Computed values

- Li3Ca2SbO6 in C2/m: r2SCAN0 net magnetic moment 0.0 μB per atom
- monoclinic W2Y5O12 in C2/m: r2SCAN+U (remark: the magnetic order is undecided) net magnetic moment 0.1 μB per atom
- MnP-type CrP: PBEsol net magnetic moment 0.0 μB per atom
- monoclinic In3Pd4Ca2 in C2/m: r²SCAN net magnetic moment 0.0 μB per atom
- orthorhombic ZnSr3Na3 in Imm2: r²SCAN net magnetic moment 0.0 μB per atom
- Hf2Si in I4/mcm: r²SCAN net magnetic moment 0.0 μB per atom
- triclinic Ir3Ti4 in P-1: r²SCAN net magnetic moment 0.0 μB per atom
- monoclinic InNi2Ca2 in C2/c: r²SCAN net magnetic moment 0.0 μB per atom
- RbLiO in Pnma: rev-vdW-DF2 net magnetic moment 0.0 μB per atom
- orthorhombic SnB4O7 in Pmn21: HSE06 net magnetic moment 0.0 μB per atom
- cubic Mo2Ta in Fd-3m: r2SCAN+rVV10 net magnetic moment 0.0 μB per atom
- 2H-PbI2: r2SCAN+rVV10 net magnetic moment 0.0 μB per atom
- orthorhombic Sn2AgTe3 in Immm: r2SCAN+rVV10 net magnetic moment 0.0 μB per atom
- SrBiSb in Cmcm: r2SCAN+rVV10 net magnetic moment 0.0 μB per atom
- monoclinic GaN2H6F3 in C2/m: r2SCAN+D4 net magnetic moment 0.0 μB per atom
- rock-salt NaCl in Fm-3m: HSE06 net magnetic moment 0.0 μB per atom